Simulation summary

Task: estimate the HSE06@PBE result for a neutral O interstitial defect (O_i) in lithium fluoride (calculated in a cell of 32 atoms) (remark: doubtful).
Answer: computed largest gap near EF 6.626 eV
As measured, undoped LiF (Fm-3m) has a band gap of 14.2 eV.

Q: What does r²SCAN give for a neutral Al-on-In antisite in InGaAl2N4 (Pm) (32-atom cell, from the pure elements) (remark: doubtful: it includes the strain energy of another functional's geometry)?
A: The formation energy E_f is -3.40 eV.

Q: What does r²SCAN give for the neutral Ga vacancy (V_Ga) in GaAlO3 (R32) (calculated in a cell of 40 atoms)?
A: The mean radial displacement of the defect's first coordination shell (positive outward) is 0.146 Å and the max. displacement of host atoms is 0.369 Å.

Q: What does MACE-MPA-0 (machine-learned potential) give for the neutral Ba vacancy (V_Ba) in Ba2NbSnO6 (P4/mmm) (30-atom simulation cell, with respect to the elemental phases)?
A: The formation energy E_f is 3.00 eV.

Q: What does LDA give for the (11-20) surface of Ag3Ge (P-6m2) (8.6 Å film)?
A: The work function φ is 4.62 eV.

Q: What does PBE give for a (0001)-oriented surface of RuIr2 (P-3m1) (film thickness 6.7 Å)?
A: The computed band-gap energy is 0.00 eV.

Q: What does r²SCAN give for the (11-20) surface of WMoC2 (P-6m2) (7.2 Å film)?
A: The work function φ is 4.48 eV.

Q: What does PET-OMAD-S+D3(BJ) (machine-learned potential) give for a (110)-oriented surface of rock-salt strontium sulfide (Fm-3m) (film thickness 10.7 Å)?
A: The surface energy σ is 1.19 J/m2.

Q: What does PBE give for Sb4Se3Te3 (P-1)?
A: The unit cell dimension a is 4.202 Å, the unit cell dimension b is 7.234 Å and the lattice parameter c is 10.79 Å.

Q: What does PBE give for HfNbC2 (R-3m) (remark: doubtful: it includes the strain energy of another functional's geometry)?
A: The ΔHf is -0.85 eV per atom.

Task: estimate the PBEsol result for Br substituting for S in rock-salt ScS (Fm-3m) (1 in 16).
Answer: electronic density of states near the Fermi level (within about 0.4 eV) 0.527 states/eV per atom

Q: What does LDA give for MoSTe (P3m1)?
A: The electronic density of states near the Fermi level (within about 0.4 eV) is 0.127 states/eV per atom.

Task: estimate the WC result for CuPt-ordered In2SbAs (R3m).
Answer: V/N 32.0 Å³ per atom

Q: What does PBE give for a substitutional Pb impurity at the In site (Pb_In) in InGa2PAs2 (P3m1) (1 of 4 replaced)?
A: The substitution energy is 1.24 eV.

Q: What does HSE03 give for YSc3InN5 (Cm)?
A: The computed band-gap energy is 1.30 eV.

Task: estimate the PBE result for Sc substituting for Zr in Zr2NiAs2 (P63/mmc) (8.33% Sc) (remark: doubtful: the k-mesh, or the interpolation on it, may be too coarse).
Answer: electronic density of states near the Fermi level (within about 0.4 eV) 0.242 states/eV per atom